HSE predicts that Ta2Si3C4Ge (space group I-4m2, #119) (-3% equibiaxial strain in (110)) has an electronic density of states near the Fermi level (within about 0.2 eV) of 0.409 states/eV per atom and an average in-plane normal stress (+ tensile, − compressive) of -8.016 GPa.

DFT-LDA predicts that MoIr2Cu (space group I4/mmm) has an electronic density of states near the Fermi level (within about 0.2 eV) of 0.526 states/eV per atom and a mean Fermi velocity ⟨v_F⟩ of 5.311 10⁵ m/s.

GGA-PBEsol gives FeV (space group Pm-3m) (-3% biaxial strain in the (001) plane) an electronic density of states near the Fermi level (within about 0.2 eV) of 1.357 states/eV per atom, a mean Fermi velocity ⟨v_F⟩ of 2.700 10⁵ m/s, a spin polarization near the Fermi level of 50.26 %, a maximum atom-resolved spin moment of 0.753 Bohr magnetons and an average in-plane normal stress (+ tensile, − compressive) of -5.427 GPa. As measured, unstrained FeV (Pm-3m) has an ordered moment of 0.91 μB (for Fe, ordered alloy, average Fe moment).

HSE12s predicts that TaW6 (space group R-3m) has an electronic density of states near the Fermi level (within about 0.2 eV) of 0.265 states/eV per atom.